vacuum-separated HfO2 (011) slab containing 8 cation planes and constructed from the non-centrosymmetric orthorhombic structure (space group Pca2_1), polar axis c, in-plane lattice relaxed, with areas as cut, bare, faces named by its polarization as cut / r2SCAN+rVV10 (remark: not checked against measurements; the film left that phase as it relaxed, and what it became depends on the search) / lower principal in-plane strain from the bulk's lattice (positive if tensile): -5.51 % / higher principal in-plane strain from the bulk's lattice (positive if tensile): 2.85 % / energy gained by relaxing the in-plane lattice: 108.6 meV per cation
a free-standing (100) film of 8 cation layers cut from tetragonal (P42/nmc) ZrO2, indexed on a 3.6 × 3.6 × 5.2 Å cell, in-plane lattice relaxed, with areas as cut, bare / r2SCAN+rVV10 (remark: not checked against measurements; the film left that phase as it relaxed, and what it became depends on the search) / lower principal in-plane strain from the bulk's lattice (positive if tensile): -5.34 % / higher principal in-plane strain from the bulk's lattice (positive if tensile): 4.04 % / energy gained by relaxing the in-plane lattice: 113.6 meV per cation